Calculated properties

Q: What does PBE give for the (110) facet of TiMoFe2 in #123 (6.3 Å slab)?
A: The density of states within about 0.2 eV of the Fermi level is 0.908 states/eV per atom, the spin polarisation near the Fermi level is 8.98 % and the largest spin moment on one atom is 1.247 μB.

Q: What does r2SCAN+rVV10 give for a 2D sheet of TaSnS2Se2 in #6 (2-layer-thick film)?
A: The density of states within about 0.2 eV of the Fermi level is 0.384 states/eV per atom.

Task: estimate the PBEsol result for TiCrCN in #160 (remark: not the ground state).
Answer: density of states within about 0.2 eV of the Fermi level 0.757 states/eV per atom, mean Fermi velocity 2.320 10⁵ m/s, spin polarisation near the Fermi level 42.36 % and largest spin moment on one atom 1.355 μB

Task: estimate the PBEsol result for a film, in (111) orientation, of NbCd3 (ca. 12 Å thick, outermost cadmium exchanged for zinc).
Answer: density of states within about 0.2 eV of the Fermi level 0.838 states/eV per atom